Within r²SCAN+rVV10, intermetallic RhPtBi4 (space group P21/c, #14) is found to have an unscreened free-carrier plasma energy ħω_p of 3.32 eV, a lowest bare plasma energy over all polarisations of 3.19 eV, a lowest volume plasmon energy E_p of 14.83 eV, a plasmonic figure of merit −ε′/ε″ at 633 nm of 0.07, an α_s (opaque sample) of 37 % and a visible light transmittance of a 10 nm film of 13 %.
Within DFT-r2SCAN, intermetallic Ti5CuBi3 (space group P63/mcm, #193) is found to have an unscreened free-carrier plasma energy ħω_p of 2.51 eV, a lowest bare plasma energy over all polarisations of 2.12 eV, a lowest volume plasmon energy E_p of 16.54 eV, an α_s (opaque sample) of 47 %, a visible light transmittance of a 10 nm film of 28 % and a hyperbolic spectral bandwidth Δ(ħω) of 0.00 eV.